Simulation summary

the gas-phase protolysis SiBr4 + PH3 → PH2SiBr3 + HBr
functional: ωB97M-V//ωB97X-D3(BJ)
reaction enthalpy ΔH_r (298 K): 55.6 kJ mol⁻¹
Δ_rG(100 °C, 1 bar): 49.1 kJ mol⁻¹
Δ_rG(200 °C, 1 bar): 47.1 kJ mol⁻¹
Δ_rG(300 °C, 1 bar): 44.9 kJ mol⁻¹
Δ_rG(400 °C, 1 bar): 42.6 kJ mol⁻¹

SnCl + CH₃Cl abstraction channel of the gas-phase SnCl₂ + CH₃ reaction
functional: CCSD(T)//ωB97X-D3(BJ)
reaction enthalpy ΔH_r (298 K): 50.9 kJ mol⁻¹

Cl + IrH(CO)₄ → HCl + Ir(CO)₄ (abstraction, gas phase)
functional: ωB97M-V//ωB97X-D3(BJ)
remark: this method missed its lab check on transition metals' reaction enthalpies; strong spin-orbit coupling is left out
reaction enthalpy ΔH_r (298 K): -118.5 kJ mol⁻¹
Δ_rG(100 °C, 1 bar): -126.4 kJ mol⁻¹
Δ_rG(200 °C, 1 bar): -128.4 kJ mol⁻¹
Δ_rG(300 °C, 1 bar): -130.3 kJ mol⁻¹
Δ_rG(400 °C, 1 bar): -132.1 kJ mol⁻¹

gas-phase insertion reaction of GeH₂ with AlH(CH₃)₂ giving AlH(GeH₂CH₃)(CH₃)
functional: r²SCAN-D4//ωB97X-D3(BJ)
reaction enthalpy ΔH_r (298 K): -178.3 kJ mol⁻¹

oxidative addition of HCl to Rh(hfac)(CO) in the gas phase, giving RhH(hfac)Cl(CO), hfac: hexafluoroacetylacetonate
functional: ωB97M-V//ωB97X-D3(BJ)
remark: this method missed its lab check on transition metals' reaction enthalpies
reaction enthalpy ΔH_r (298 K): -106.3 kJ mol⁻¹
Δ_rG(100 °C, 1 bar): -52.2 kJ mol⁻¹
Δ_rG(200 °C, 1 bar): -37.4 kJ mol⁻¹
Δ_rG(300 °C, 1 bar): -22.6 kJ mol⁻¹
Δ_rG(400 °C, 1 bar): -8.0 kJ mol⁻¹

O + Al(C₂H₅)₃ → OH + Al(CH₃CH)(C₂H₅)₂ (abstraction, gas phase)
functional: PW6B95-D3(BJ)//ωB97X-D3(BJ)
reaction enthalpy ΔH_r (298 K): -44.6 kJ mol⁻¹

homogeneous gas reaction in which VOCl₃ and SiH₂Cl₂ swap ligands to yield VH(O)Cl₂ and SiHCl₃
functional: PW6B95-D3(BJ)//ωB97X-D3(BJ)
remark: not checked against measurements
reaction enthalpy ΔH_r (298 K): 40.4 kJ mol⁻¹

homogeneous gas reaction in which Rh(CH₂CHCH₂)(CO)₂ and GeH₄ swap ligands to yield RhH(CO)₂ and GeH₃CH₂CHCH₂
functional: ωB97M-V//ωB97X-D3(BJ)
remark: not checked against measurements
reaction enthalpy ΔH_r (298 K): 123.4 kJ mol⁻¹
Δ_rG(100 °C, 1 bar): 99.9 kJ mol⁻¹
Δ_rG(200 °C, 1 bar): 93.5 kJ mol⁻¹
Δ_rG(300 °C, 1 bar): 87.1 kJ mol⁻¹
Δ_rG(400 °C, 1 bar): 80.7 kJ mol⁻¹

the gas-phase abstraction Ir(EtCp)(CO)2 + OH → Ir(cyclo[C(CH2CH2)CHCHCHCH])(CO)2 + H2O
functional: PBE0-D3(BJ)//ωB97X-D3(BJ)
remark: the same calculation in ωB97M-V missed its lab check on transition metals' reaction enthalpies
reaction enthalpy ΔH_r (298 K): -68.6 kJ mol⁻¹

the gas-phase ligand exchange WOF4 + GeH4 → WH(O)F3 + GeH3F
functional: r²SCAN-D4//ωB97X-D3(BJ)
remark: not checked against measurements
reaction enthalpy ΔH_r (298 K): 92.7 kJ mol⁻¹

homogeneous gas reaction in which Ga(CH₃)₃ and SiCl(CH₃)₃ swap ligands to yield Ga(CH₃)₂Cl and Si(CH₃)₄
functional: PW6B95-D3(BJ)//ωB97X-D3(BJ)
remark: not checked against measurements
reaction enthalpy ΔH_r (298 K): -39.1 kJ mol⁻¹

gas-phase conversion of Hf(OH)₃F to Hf(OH)₄ via protonolysis by H₂O with release of HF
functional: ωB97M-V//ωB97X-D3(BJ)
remark: this method missed its lab check on transition metals' reaction enthalpies
reaction enthalpy ΔH_r (298 K): 54.5 kJ mol⁻¹
Δ_rG(100 °C, 1 bar): 52.9 kJ mol⁻¹
Δ_rG(200 °C, 1 bar): 52.8 kJ mol⁻¹
Δ_rG(300 °C, 1 bar): 52.5 kJ mol⁻¹
Δ_rG(400 °C, 1 bar): 52.2 kJ mol⁻¹